HSE06-D3(BJ)//r²SCAN+rVV10 run on F/NH-terminated a-Si₃N₄ (4.3 F/nm², 4.3 NH/nm²), etch step (*N)2SiF2 + COF2(g) → (*N)SiF3 + *N(COF) (COF2 breaking the Si-N back bond; once the site has reacted with 1 HF), at the Si that starts bonded to F at 1.58, F at 1.58, N at 1.72 and N at 1.74 Å, whose 1.72 Å bond breaks, 1.16 nm² cell (remark: one patch of a glass that a learned potential made; one site of one small amorphous model; the surface is metastable, as it has a lower form) finished: calculated gap of the thin slab with its surface states (before the step) = 5.04 eV, highest occupied level of the slab (before the step, relative to vacuum) = -6.97 eV, lowest unoccupied level of the slab (before the step, relative to vacuum) = -1.93 eV
HSE06-D3(BJ)//r²SCAN+rVV10 run on Si(100) (clean, p(2×2), buckled dimers), etch step CH2F2(g) → CH2F (on 1 Si) + F (on 1 Si) (CH2F2 breaking its C-F bond), 1.18 nm² cell (remark: its electronic state is in doubt; its k-points omit Γ, so the gap may be too wide) finished: calculated gap of the thin slab with its surface states (with the products adsorbed) = 0.56 eV
HSE06-D3(BJ)//r²SCAN+rVV10 run on SiO₂ (amorphous, F coverage 4.1 nm⁻²), etch step (*O)2SiF2 + H2O(g) → (*O)SiF2(OH) + *OH (H2O breaking the Si-O back bond), at the Si that starts bonded to F at 1.56, F at 1.58, O at 1.60 and O at 1.61 Å, whose 1.61 Å bond breaks, 1.45 nm² cell (remark: one edge is a state of the slab's back; one patch of a glass that a learned potential made; one site of one small amorphous model; the surface is metastable, as it has a lower form) finished: calculated gap of the thin slab with its surface states (before the step) = 7.63 eV, highest occupied level of the slab (before the step, relative to vacuum) = -9.82 eV, lowest unoccupied level of the slab (before the step, relative to vacuum) = -2.19 eV, calculated gap of the thin slab with its surface states (at the transition state) = 7.61 eV, calculated gap of the thin slab with its surface states (with the products adsorbed) = 7.57 eV